{"formula": "(10-10) NbNi2 surface", "sg": "P63/mmc", "case": "12.3 Å thick", "xc": "optB88-vdW", "work function [eV]": 4.1}
{"formula": "KMgTlSiTe4", "sg": "I222", "case": "Br-for-Te substitution, on 1 of 16 sublattice sites", "xc": "r²SCAN+D3(BJ)-ATM", "net spin moment of the cell [μB]": 1, "largest spin moment on one atom [μB]": 0.325}
{"formula": "Zn4Cd3InGa4", "sg": "I4mm", "xc": "LDA", "remark": "doubtful: it includes the strain energy of another functional's geometry", "energy of formation [eV/atom]": 0.1}
{"formula": "HfGeO4", "sg": "C2/c", "xc": "DD-RSH-CAM", "computed widest gap near the Fermi level [eV]": 7.481, "computed gap between filled and empty levels [eV]": 7.481}
{"formula": "(110) Li2CaBr4 surface", "sg": "C2/m", "case": "8.1 Å thick", "xc": "LAK", "computed smallest direct gap [eV]": 4.968}
{"formula": "Ir2CoGe4", "case": "(110) film, about 10 Å thick (on the ordered crystal's own axes), with Si for the outermost Ge", "xc": "PBEsol", "density of states within about 0.2 eV of the Fermi level [states/eV per atom]": 0.638}
{"formula": "Cd2Hg2SSe3", "sg": "P3m1", "xc": "MACE-MPA-0 (machine-learned potential)", "volume [Å³/atom]": 30}
{"formula": "Bi3S4", "sg": "R-3m", "case": "free-standing 2D crystal, number of layers: 1", "xc": "rVV10", "cleavage energy [J/m2]": 0.4}